| Formula | Space group | System | Functional | Remark | Result |
|---|---|---|---|---|---|
| Al(CH3)3I_ads on molybdenum (111) | - | - | optB88-vdW//rev-vdW-DF2 | the same calculation in rev-vdW-DF2 missed its lab check | formation energy (against Al(s), CH4(g), HI(g) and H2(g)) -1.84 eV |
| L10 CuAu | P4/mmm | (100) top surface, current along [010], single crystal with fully diffuse surfaces | RPBE + a Boltzmann size-effect model | not checked against measurements; its bulk resistivity comes from a calculation that missed its lab check; the lattice has imaginary phonons at 295 K in one or more functionals | thin-film resistivity at 295 K (5 nm thick) 12.7 μΩ cm; thin-film resistivity at 295 K (10 nm thick) 8.29 μΩ cm; thin-film resistivity at 295 K (20 nm thick) 5.84 μΩ cm |
| monoclinic (P21/c) HfO2 with Si on 6.25% of the cation sites | - | clamped to the polar phase's (111) plane at -3% biaxial strain, in its own lowest orientation, one quasi-random Hf30Si2O64 cell | HSE06 on r²SCAN+rVV10 geometries | not checked against measurements; the monoclinic phase is strongly distorted | computed band gap (counting any defect levels) 6.14 eV |
| amorphous SiO2 of low density | - | one Xe atom, at one cell's lowest site, centred 3.59 Å from the nearest atom of the undisturbed glass, closest contact Xe to O 3.61 Å | r²SCAN+rVV10 | not checked against measurements; the glass is a bond-switching model | solution energy (from the free gas, negative if bound) -0.40 eV; zero-point correction to the solution energy 0.01 eV |
| amorphous InGaZnO4 (cooled at 3 K/ps) | - | O atom (neighbours Ga at 1.83 Å (which has 5 O), In at 2.10 Å (6 O), In at 2.15 Å (5 O)), defect-free, quenched sample 7 | r²SCAN ΔSCF | not checked against measurements; a learned potential made the glass | core-level O 1s binding-energy shift (relative to its element's mean in the defect-free film) -0.66 eV |
| gas-phase electron-impact dissociative ionization TeI4 + e⁻ → I⁺ + TeI3 + 2e⁻ | - | - | CCSD(T)//ωB97X-D3(BJ) | not checked against measurements | thermochemical threshold energy at 0 K 11.27 eV |
| rutile-structured TiO2 with 1 magnesium substituted for titanium and 1 missing oxygen atom per 8 formula units | - | lowest arrangement found, (101) film clamped to the lattice of IrO2, space group P1, the ideal rutile cell's axes | PBEsol on r²SCAN+rVV10 geometries | not checked against measurements; for one orientation of the dopants | mean Born effective charge of Mg along a 2.39 e; mean Born effective charge of Mg along b 2.34 e; mean Born effective charge of Mg along c 2.37 e; mean Born effective charge of Ti along a 5.70 e; mean Born effective charge of Ti along b 5.46 e; mean Born effective charge of Ti along c 6.43 e |
| (0001) surface of ruthenium with every fcc hollow occupied by one hydrogen atom | - | C atom (in C4H10AlO; bonded to 3 H and Al) of reacted AlMe2(OiPr) (split into C4H10AlO (on Ru) and CH4 (with H from the slab, with no bond to the surface)), coverage 0.99 per nm² | r²SCAN ΔSCF on r²SCAN+rVV10 geometries | its lab check passed, but had no case like this; other products may be lower | core-level C 1s binding energy (from the Fermi level, calibrated to one measured line) 283.32 eV |
| isolated system of one neutral strontium atom and one neutral iridium atom | - | lowest electronic state found, spin-unrestricted | scalar-relativistic r²SCAN | - | expectation value of S² (0.35 Å apart) 3.77; expectation value of S² (0.4 Å apart) 3.77; expectation value of S² (0.45 Å apart) 0.76; expectation value of S² (0.5 Å apart) 0.76; expectation value of S² (0.6 Å apart) 0.75; expectation value of S² (0.7 Å apart) 0.75 |
| ScF3(100) at its fivefold site | - | ligand transfer F* + AlCl(CH3)2 → CH3* + AlFCl(CH3), which hands CH3 to a top Sc atom (originally bonded to 5 F), 1.62 nm² cell | r²SCAN+rVV10 | the product has a lower form | length of the new C-Sc bond in the product 2.17 Å |
| dissociation of adsorbed CH3C(CH)O into adsorbed CH3C(C)O and an adsorbed H atom on Si-terminated MnP-type RhSi(011) (axes b < a < c) | - | - | harmonic transition-state theory on optB88-vdW//rev-vdW-DF2 | the same calculation in rev-vdW-DF2 missed its lab check on barriers | log10 of the forward rate constant in s⁻¹ (200 °C) -1.0; log10 of the forward rate constant in s⁻¹ (300 °C) 1.5; log10 of the forward rate constant in s⁻¹ (400 °C) 3.3; log10 of the backward rate constant in s⁻¹ (300 °C, per site at unit coverages) 7.5 |
| cubic titanium(III) nitride | #225 | in biaxial tension in (110), equal strains in the plane, free along its normal | r2SCAN | run without spin, though a magnetic state lies lower at the highest stress | volume change (at 0.8% biaxial strain) 1.1 %; volume change (at 2% biaxial strain) 2.9 %; volume change (at 4% biaxial strain) 5.9 %; volume change (at 6% biaxial strain) 8.9 %; volume change (at 8% biaxial strain) 12.2 % |
| a-InZnO (In:Zn = 1:1) | - | In atom (bonded to 6 O at 2.02 to 2.41 Å), defect-free, quenched sample 4 | LAK on r²SCAN geometries | such values missed their lab check, which had only other elements; a learned potential made the glass | quadrupole coupling C_Q of ¹¹⁵In -337 MHz |
| clean Ir(111) surface | - | surface Ir atom (bonded to 9 Ir, and to C of the adsorbate; 0.1 Å above the adsorbate-free surface's top heavy atom) beside intact adsorbed pyridine, coverage 0.98 per nm² | r²SCAN ΔSCF on r²SCAN+rVV10 geometries | its lab check passed, but had no case like this | core-level Ir 4f7/2 binding energy (from the Fermi level, calibrated to one measured line) 60.41 eV; core-level Ir 4f7/2 binding-energy shift (relative to the substrate's own line) -0.40 eV; initial-state part of the Ir 4f7/2 shift (relative to the substrate's own line) -0.49 eV; final-state (screening) part of the Ir 4f7/2 shift (relative to the substrate's own line) 0.09 eV |
| alpha-tin(II) oxide | #129 | v_O, charge 0, atom: Sn with 3 O at 2.23 to 2.26 Å, 2.2 Å from the defect | r²SCAN ΔSCF | such values missed their lab check, which had only other elements | core-level Sn 3d binding-energy shift (relative to the perfect crystal) -0.44 eV; initial-state part of the Sn 3d shift (relative to the perfect crystal) 0.02 eV; final-state (screening) part of the Sn 3d shift (relative to the perfect crystal) -0.46 eV |
| a-InGaO (In:Ga = 3:1) | - | O atom (bonded to 2 In and 1 Ga; 3.38 Å from the defect) at interstitial H (charge -1; as a hydroxyl; nearest metals In at 2.6 Å, In at 2.6 Å, In at 2.7 Å, Ga at 2.8 Å and Ga at 2.9 Å) | HSE06 on r²SCAN geometries | such values missed their lab check; a learned potential made the glass; it may ionize in a larger cell; metals trap two of the electrons, and in HSE06 such forms are almost never as stable as charge +1 | quadrupole coupling C_Q of ¹⁷O 6.37 MHz |
| reaction Al(N(CH3)2)2* + TiCpCl3* → Al(N(CH3)2)2Cl* + TiCpCl2* on Al-terminated γ-TiAl(110) | - | - | harmonic transition-state theory on rev-vdW-DF2 | this method missed its lab check on barriers; close to its periodic image, so may depend on the cell's size | log10 of the backward rate constant in s⁻¹ (300 °C, per site at unit coverages) 4.7 |
| single Mn atom on unsupported 1H-phase MoSe2 monolayer with a pore left by removing one Mo and its full shell of six Se | - | - | r²SCAN+rVV10 | this method missed its lab check; the empty opening is metastable; a lower state that displaces an atom of the sheet isn't counted | binding energy (at its deepest site, against the free atom, positive if bound) 4.94 eV; energy relative to bulk Mn (at its deepest site) -1.49 eV; energy relative to an adatom on the pristine sheet (at its deepest site) -4.06 eV |
| the reaction AlH3Cl* + WCl4* → WHCl4* + AlH2Cl* on W(110) | - | - | harmonic transition-state theory on rev-vdW-DF2 | this method missed its lab check on barriers; only an estimate, as no saddle converged | log10 of the forward rate constant in s⁻¹ (200 °C, per site at unit coverages) 5.0; log10 of the forward rate constant in s⁻¹ (300 °C, per site at unit coverages) 6.4; log10 of the forward rate constant in s⁻¹ (400 °C, per site at unit coverages) 7.4; log10 of the backward rate constant in s⁻¹ (300 °C, per site at unit coverages) 6.9 |
| rutile SnO2 | P42/mnm | Al on Sn's site next to Nb on Sn's site, charge 0, atom: Nb with 6 O at 1.93 to 2.08 Å, part of the defect | HSE06 ΔSCF on r²SCAN geometries | such values missed their lab check, which had only other elements | core-level Nb 3d binding-energy shift (relative to Nb on Sn's site at charge +1) -0.48 eV |
| NiCl on Ni/Si-terminated NiSi(111) | - | - | optB88-vdW//rev-vdW-DF2 | the same calculation in rev-vdW-DF2 missed its lab check | formation energy (against Ni(s), HCl(g) and H2(g)) -1.91 eV |
| gas-phase dissociative ionization e⁻ + Sn(tBu)(NMe2)3 → Sn(tBu)(NMe2)2⁺ + NMe2 + 2 e⁻ | - | - | ωB97M-V//ωB97X-D3(BJ) | not checked against measurements | thermochemical threshold energy at 0 K 8.44 eV |
| gas-phase dissociation of the loosely bound SnH2(C2H4)⁻ complex into SnH(C2H4)⁻ and H | - | - | ωB97M-V//ωB97X-D3(BJ) | not checked against measurements | dissociation energy at 0 K 2.08 eV |
| PtAl2 | Fm-3m | interstitial Pt | RPBE + dilute-defect thermodynamics | not checked against measurements | effective formation energy at low temperature (stoichiometric crystal) 0.60 eV |